First-principles data

Crystal & System & Theory & Remark & Result \\
\hline
CHCCH on the (100) surface of rhodium & - & r²SCAN+rVV10//rev-vdW-DF2 & the same calculation in rev-vdW-DF2 missed its lab check & formation energy referenced to gas-phase CH$_{4}$ and H$_{2}$ 3.04 eV \\
O vacancy near the o-HfO$_{2}$(100)/a-SiO$_{2}$ interface & 0.3 Å into the orthorhombic HfO2 from interface 2, at a site bonded to 2 Hf + 1 Si, Fermi level at the VBM of orthorhombic HfO2, against O2 molecules & DFT (r2SCAN) & one site in one model; the defect moves or rebonds away from this site; not converged with the cell's size; not checked against measurements & ΔH$_{f}$ (q = +2) -0.20 eV \\
Cu(CF3C(O)CC(CF3)O) adsorbed on Al/Cu-terminated η2-CuAl(001) (axes b < c < a) & - & rev-vdW-DF2 & this method missed its lab check & ΔE$_{f}$ (vs. Cu(s), H$_{2}$O(g), CH$_{4}$(g), HF(g), H$_{2}$(g)) 8.35 eV \\
O vacancy in the vicinity of the a-SiO$_{2}$/a-ZrO$_{2}$ interface & d = 0.6 Å from interface 2 into a-ZrO$_{2}$, first shell 1 Si / 2 Zr, E$_{F}$ = E$_{V}$ (a-ZrO$_{2}$), μ ref. O$_{2}$ molecule & hybrid DFT (HSE06) & one site in one model; the defect moves or rebonds away from this site; a lower structure may be missing; not checked against measurements & ΔH$_{f}$ (q = +2) -2.64 eV \\
O vacancy in the vicinity of the a-HfO$_{2}$/a-La$_{2}$O$_{3}$ interface & 5.7 Å into a-La$_{2}$O$_{3}$ from interface 1, 4 La neighbors (E$_{F}$ = E$_{VBM}$ of a-La$_{2}$O$_{3}$, μ set by O$_{2}$ molecules) & hybrid DFT (HSE06) & one site in one model; the defect moves or rebonds away from this site; not converged with the cell's size; a lower structure may be missing; not checked against measurements & ΔH$_{f}$ (q = +2) -2.07 eV \\
SiClOCH$_{3}$ adsorbed at the Si-terminated ZrSi$_{2}$(021) surface, indexed with c < a < b & - & optB88-vdW//rev-vdW-DF2 & the same calculation in rev-vdW-DF2 missed its lab check & formation energy with respect to gaseous CH$_{4}$, H$_{2}$O, SiH$_{4}$, HCl and H$_{2}$ -1.52 eV \\
H(ads) on Al$_{3}$Ti(110) (Al termination, C precoverage 11.4 nm⁻²) & slab area 1.4 × 10⁻¹⁴ cm² per cell & RPBE//rev-vdW-DF2 & the same calculation in rev-vdW-DF2 missed its lab check on clean surfaces; the surface itself rearranges; may include a further rebuilding of the surface & energy of formation from H$_{2}$(g) -0.51 eV; coverage-induced change in adsorption energy from the clean surface (positive if weaker) -0.52 eV \\
Hf(HCl)(NH)Cl on Hf/N-terminated HfN(100) & - & rev-vdW-DF2 & this method missed its lab check & energy of formation from Hf(s), HCl(g), NH$_{3}$(g) and H$_{2}$(g) -3.68 eV \\
AlH(CH3) adsorbed on Al-terminated RuAl(100) precovered with 1.9 tmm per nm² & 1.07 nm² cell, tmm: trimethylenemethane & optB88-vdW//rev-vdW-DF2 & the same calculation in rev-vdW-DF2 missed its lab check on clean surfaces & formation energy using bulk aluminum and the gas-phase CH$_{4}$ molecule as references 0.03 eV; coverage-induced change in adsorption energy from the clean surface (positive if weaker) -0.02 eV \\
SiI adsorbed on Si-terminated Mo$_{3}$Si(110) with 17.7 × 10¹⁴ atoms/cm² of predeposited Si & slab area 1.35 × 10⁻¹⁴ cm² per cell & r²SCAN+rVV10//rev-vdW-DF2 & the same calculation in rev-vdW-DF2 missed its lab check on clean surfaces; the surface itself rearranges; the search may have missed a lower arrangement of the layer & E$_{form}$ (ref. SiH$_{4}$(g), HI(g), H$_{2}$(g)) -1.68 eV; coverage-induced change in adsorption energy from the clean surface (positive if weaker) -0.06 eV \\
interstitial F in amorphous In-Ga-Zn oxide (In:Ga:Zn = 2:1:3) & at a site where it rests at charge -1 as a fluoride ion, with F bonded to Zn at 2.06 Å, Zn at 2.06 Å, Fermi level at the conduction band minimum, against ½F2 & HISS & a learned potential made the glass; not checked against measurements; one site in one model; includes a lasting rearrangement of the glass & charged-state formation energy (q = -1) -3.70 eV \\
oxygen interstitial close to the amorphous HfO$_{2}$/amorphous Al$_{2}$O$_{3}$ interface & 0.3 Å into the amorphous Al2O3 from interface 2, bonded to 2 Al + 1 Hf at charge 0, bonded to 2 Al + 1 Hf at charge -2, Fermi level at the VBM of amorphous HfO2, against O2 molecules & hybrid DFT (HSE06) & one site in one model; not checked against measurements & ΔH$_{f}$ (q = 0) 0.35 eV; ΔH$_{f}$ (q = -1) 2.89 eV \\